Computed values

[M06-SX] MgIn2Se4 (R-3m): calculated smallest direct gap = 1.636 eV